First-principles data

Within r²SCAN+U, Sr7V2O10 (I4/mmm, #139) is found to have a formation energy from the elements of -2.9 eV/atom.

Hf2S (P63/mmc) was studied in HSE06+D3, where its volume per atom equals 18 Å³/atom.

Within DFT-r2SCAN, BaMg2Cu2Sn2 (R-3m, #166) is found to have a volume per atom of 24 Å³/atom.

Within DFT-r2SCAN, GdNiBi (F-43m) is found to have an exothermicity of the O2 uptake reaction of 9.96 eV per molecule and a first-step O2 uptake by mass of 3.8 %.